compound & space group & functional & ε$_∞$ \\
\hline
PbPdC$_4$N$_4$ & P2/c & r²SCAN & 3.56 \\